{"compound": "In3GaTe2Se2", "space_group": "P3m1", "system": "Bi substituting for Te (site 1 of 2), 1 in 8", "method": "r2SCAN+D3(BJ)", "substitutional energy [eV]": 1.47}
{"compound": "Ac2O2BrCl", "space_group": "P4mm", "system": "I substituting for Cl, 1 in 4", "method": "r2SCAN+D3(BJ)-ATM", "calculated largest E_g near the Fermi energy [eV]": 4.715, "calculated highest occupied to lowest unoccupied eigenvalue gap [eV]": 4.715}
{"compound": "PtIr", "space_group": "C2/m", "system": "(100)-oriented surface, 4.5-Å-thick slab", "method": "DFT-PBE", "average nearest-neighbor distance [angstrom]": 2.677, "extent of the slab's atomic coordinates along the surface normal [angstrom]": 2.455, "closest atom–atom distance [angstrom]": 2.592}
{"compound": "ReZrSi", "space_group": "P31m", "system": "Hf-for-Zr substitution, sublattice concentration 1/9", "method": "DFT-r2SCAN", "electronic density of states near the Fermi level (within about 0.4 eV) [states/eV per atom]": 0.246}
{"compound": "Mo2W2Se7Te", "space_group": "Cm", "system": "neutral F in an interstitial position, supercell size: 24 atoms", "method": "r2SCAN+rVV10", "calculated largest E_g near the Fermi energy [eV]": 0.793, "calculated highest occupied to lowest unoccupied eigenvalue gap [eV]": 0.000}
{"compound": "TaGe2", "space_group": "P6222", "system": "(0001)-oriented surface, 11.2-Å-thick slab", "method": "DFT-PBE", "WF [eV]": 4.19}
{"compound": "Ni3Co2Fe", "space_group": "P4mm", "method": "DFT-PBEsol", "a [angstrom]": 2.446, "cell parameter along the c axis [angstrom]": 10.55, "theoretical density [g/cm³]": 9.203, "average nearest-neighbor distance [angstrom]": 2.442, "closest atom–atom distance [angstrom]": 2.435}
{"compound": "CsK3Cl4", "space_group": "C2/m", "system": "Rb substituting for Cs, 1 in 4", "method": "PET-OMAD-S (machine-learned potential)", "substitutional energy [eV]": 0.01}
{"compound": "Fe3Mn2", "system": "(001)-oriented film, thickness ≈ 13 Å, indexed as {310} in the underlying cubic cell, Co substituted for the outermost Mn", "method": "DFT-PBEsol", "magnetic moment [Bohr magnetons per atom]": 1.83}
{"compound": "Ir", "system": "(110)-oriented surface, 6.8-Å-thick slab", "method": "DFT-PBE", "average nearest-neighbor distance [angstrom]": 2.612, "extent of the slab's atomic coordinates along the surface normal [angstrom]": 5.195, "closest atom–atom distance [angstrom]": 2.597}
{"compound": "WP", "space_group": "P-6m2", "system": "(11-20)-oriented surface, 9.6-Å-thick slab", "method": "DFT-PBEsol", "WF [eV]": 4.79}
{"compound": "TiNbHfGeO8", "space_group": "P222", "method": "DFT-PBEsol", "average distance between Ge and its 4 nearest neighbours [angstrom]": 1.781}
{"compound": "Ge2N2O", "space_group": "Cmc21", "system": "(110)-oriented surface, 9.8-Å-thick slab", "method": "DFT-r2SCAN", "surface energy γ [J/m²]": 1.51}
{"compound": "CoNiGe2", "space_group": "Pmn21", "system": "(010) surface, 5.3 Å film", "method": "RPBE", "electronic density of states near the Fermi level (within about 0.2 eV) [states/eV per atom]": 1.056}
{"compound": "Si5Ge3", "space_group": "P-43m", "method": "DFT-PBE", "polycrystalline transverse sound velocity [km s⁻¹]": 4.139, "elastic Debye temperature θ_D [K]": 488.2}
{"compound": "6R-CaSi2", "system": "Sn-for-Si substitution (site 1 of 2), sublattice concentration 1/16", "method": "DFT (LDA)", "remark": "doubtful: it includes the strain energy of another functional's geometry", "substitutional energy [eV]": 0.60}